Computed values

Within SevenNet-0 (machine-learned potential), the (010) surface of MnCoB2 in Pmc21 (4.0 Å film) is found to have a specific surface energy of 2.5 J/m2. Within r2SCAN meta-GGA, a Bi_Si center in A15 Nb3Si in Pm-3n (12.5% Bi-doped) is found to have a cell length a of 5.135 Å, an average distance from the impurity site to the 12 nearest atoms of 2.973 Å and a change in average atomic volume of 2.177 %. Within PBEsol+DMFT, Sc2NiAg in P4/mmm is found to have a largest paramagnetic-state d-shell local moment at long times of 0.064 Bohr magnetons, a maximum short-time (τ = 0) d-shell moment of 1.031 Bohr magnetons and a quasi-particle mass in units of the bare band mass of 1.088. A free-standing 2D crystal of Hf2Zr2S7Se in Cm (2-layer slab) was studied in DFT-LDA, where its IP equals 6.3 eV. Within DFT (PBEsol), a V_Pt[0] center (site 1 of 4) in Pt9Cu2Ga in P4/mmm (48 atoms/cell) is found to have a mean density of states in a window of roughly ±0.4 eV centred on EF of 0.807 states/eV per atom. The (100) face of Hf2PdCu2 in P4/mbm (d_slab = 3.4 Å) was studied in DFT (PBEsol), where its work function equals 4.1 eV. Within MS-B86bl, the (110) surface of RuPt4Pd in P4/mmm (7.7 Å film) is found to have a work function of 5.3 eV. ZrCo5NiSi6 in Cmm2 was studied in DFT-LDA, where its calculated bandgap equals 0.0 eV. A V_Ti[0] center in Ba2LaTi2O7 in I4/mmm (24 atoms/cell) was studied in DFT-LDA, where its mean density of states in a window of roughly ±0.4 eV centred on EF equals 0.516 states/eV per atom. A free-standing 2D crystal of Zr2SeTe3 was studied in r2SCAN meta-GGA, where its IP equals 5.0 eV. Within r²SCAN+SOC, a V_As[0] center (next to 2 Cd and 6 Zn) in CsCdZn3As3 in Pmm2 (32-atom supercell, elemental reference states) (remark: doubtful: it includes the strain energy of another functional's geometry) is found to have a defect formation enthalpy ΔHf of 1.4 eV. Within MS-B86bl, TiHfZrTaSe8 in Cm (remark: doubtful: it includes the strain energy of another functional's geometry) is found to have an E_mix (ref. TiHf2TaSe8 and TiZr2TaSe8, both C2/m) of -0.200 meV/atom. Within r2SCAN meta-GGA, the (110) face of ScAu2Zn in Fm-3m (d_slab = 4.6 Å) is found to have a work function of 4.1 eV. AgCuIn4 in Fmmm was studied in r2SCAN meta-GGA, where its cell length a equals 9.436 Å, its b lattice parameter equals 9.557 Å and its c equals 11.27 Å. The (100) face of MgSc2Au2 in P4/mbm (d_slab = 11.5 Å) was studied in MS-B86bl, where its work function equals 3.3 eV. CdSnAsSb in Cc was studied in DFT (PBEsol), where its modulus of rigidity (Hill average) equals 20.08 GPa, its aggregate Young's modulus Y (VRH) equals 52.91 GPa, its Poisson's ratio νH in the Hill approximation equals 0.318, its speed of sound (longitudinal, polycrystalline) equals 3.618 km/s, its polycrystalline shear wave velocity equals 1.871 km/s and its Debye temperature from elastic wave velocities equals 198.6 K.